LDA run on trigonal InAl₃N₄ (P3m1, trigonal), +2.4% biaxial strain in the (0001) plane finished: volume = 11.8 Å³ per atom
r2SCAN run on MgZnCuInS4 (I-4) finished: energy of formation = -0.99 eV per atom
MACE-MPA-0 (machine-learned potential) run on rhombohedral BaIrNiAu (R3m, rhombohedral) finished: volume = 23.7 Å³ per atom
PBEsol run on Ca3GaO (Pm-3m), -1.6% biaxial strain in the (001) plane (remark: doubtful: the k-mesh, or the interpolation on it, may be too coarse) finished: energy relative to the unstrained cell = 3.643 meV/atom, mean in-plane stress, positive in tension = -1.517 GPa
rev-vdW-DF2 run on orthorhombic ZnSnS₂ (Pmc2₁, orthorhombic) finished: density of states within about 0.4 eV of the Fermi level = 0.029 states/eV per atom
CHGNet 0.3.0+D3(BJ) (machine-learned potential) run on hexagonal zinc telluride (ZnTe) (P6₃mc, hexagonal), at 2 GPa finished: lowest optical phonon at the zone centre (negative if imaginary) = 12.99 cm⁻¹
HISS run on cubic BaCaAuAg (F4̄3m, cubic) finished: density of states within about 0.2 eV of the Fermi level = 0.628 states/eV per atom, mean Fermi velocity = 5.779 10⁵ m/s, shear modulus (Hill average) = 8.63 GPa, Young's modulus (Hill average) = 23.69 GPa, elastic constant C11 = 51.37 GPa, elastic constant C12 = 20.78 GPa
r2SCAN run on hexagonal Zr₃NiPdCuAl₃ (P6̄, hexagonal) finished: energy of formation = -0.66 eV per atom
HSE06 run on monoclinic GaAlB₂As₄ (Pm, monoclinic) finished: mean distance from As to its nearest neighbour = 2.145 Å
MACE-MPA-0 (machine-learned potential) run on NaAgS (P4/nmm) finished: volume = 20.2 Å³ per atom
PBEsol run on tetragonal LaAg₂GeSi (I4mm, tetragonal) finished: density of states within about 0.2 eV of the Fermi level = 0.257 states/eV per atom, shear modulus (Hill average) = 55.99 GPa, Young's modulus (Hill average) = 141.5 GPa, elastic constant C11 = 164.5 GPa, elastic constant C12 = 54.69 GPa, elastic constant C13 = 75.60 GPa
r2SCAN run on orthorhombic Ba₃SrO₈ (Imm2, orthorhombic) (remark: doubtful: the cell and its end members may not have kept one structure) finished: energy of mixing from SrO2 and BaO2 in the Cmcm structure = 14.38 meV/atom